LDA gives GeSeSnTe (space group P2₁/m) a V/N of 26.4 Å^3/atom.

r2SCAN gives CdAu5Ag2 (space group Immm) a theoretical density of 15.41 g/cm3, a mean NN distance of 2.905 Å, a unit-cell edge length a of 5.809 Å, a b of 5.857 Å, a c lattice constant of 8.317 Å and an Au–neighbour distance averaged over the 12 closest atoms of 2.925 Å.

AM05 gives Ge₃Si (space group R3m) (-1% biaxial strain in the (0001) plane) an energy difference ΔE with respect to the unstrained lattice of 2.535 meV atom⁻¹ and a mean in-plane stress (negative in compression) of -1.849 GPa.

TPSS gives Cd₃Pt (space group Pmmm) (on the lattice of PtAu3) a density of states within about 0.2 eV of the Fermi energy of 0.278 states/eV per atom and a mean Fermi velocity ⟨vF⟩ of 10.61 10⁵ m/s.

BEEF-vdW predicts that VMo2 (space group I4/mmm) (remark: without LO-TO splitting) has a highest-frequency Γ mode without LO–TO splitting of 294 cm⁻¹.

PET-MAD-S 1.6+D3(BJ) (machine-learned potential) gives Be₄Mg₃Se₂Te₅ (space group R3m) a G_Hill of 24.02 GPa, an aggregate Young's modulus Y (VRH) of 61.90 GPa, an elastic stiffness coefficient c11 of 84.53 GPa, an elastic stiffness coefficient c12 of 29.19 GPa, an elastic stiffness coefficient c13 of 25.48 GPa and an elastic stiffness coefficient c33 of 112.0 GPa.

PBEsol predicts that TaWMo2C4 (space group Pmm2) has a density of states within about 0.2 eV of the Fermi energy of 0.390 states/eV per atom, a G_Hill of 226.3 GPa, an aggregate Young's modulus Y (VRH) of 562.1 GPa, a Poisson's ratio (Hill) of 0.242, a polycrystalline longitudinal sound velocity of 7.444 km/s and an isotropic aggregate VS of 4.343 km/s.

PBEsol predicts that O₄SiSn (space group P2₁/c) has a G_Hill of 131.2 GPa, an aggregate Young's modulus Y (VRH) of 329.6 GPa, a Poisson's ratio (Hill) of 0.256, a polycrystalline longitudinal sound velocity of 8.219 km/s and an isotropic aggregate VS of 4.706 km/s.

r2SCAN gives ZnNiP (space group P4/nmm) a V/N of 13.0 Å^3/atom.

HSE06 predicts that NbPt₂Se₄Te₂ (space group C2/m) (on the lattice of VPt2Se4Te2) has a density of states within about 0.2 eV of the Fermi energy of 0.681 states/eV per atom.

PBEsol predicts that AgMgSr₂ (space group Amm2) has a lowest Γ-point phonon frequency excluding acoustic modes (imaginary reported as negative) of 68.53 cm⁻¹, an e-ph coupling constant of 0.242 and a mean free path le of conduction electrons at 300 K of 10.48 nm.

PBEsol gives C₅CrSi₃Ti (space group P3m1) (+1% biaxial strain in the (0001) plane, other dimensions held) (remark: without LO-TO splitting) a highest-frequency Γ mode without LO–TO splitting of 796 cm⁻¹.

optB88-vdW predicts that Heusler InPd₂Sc (space group Fm-3m) has a formation energy of -0.85 eV/atom.

optB88-vdW gives CrB-type niobium monoboride a lowest Γ-point phonon frequency excluding acoustic modes (imaginary reported as negative) of 213.1 cm⁻¹.

rMS-RPBEl predicts that BaS₂Zn (space group R-3m) has a reciprocal of the direction-averaged inverse hole effective mass of 1.043 m_0.

r2SCAN+rVV10 gives Mg₆O₈Sn (space group Fm-3m) (remark: doubtful) a reciprocal of the direction-averaged inverse hole effective mass of 1.570 m_0.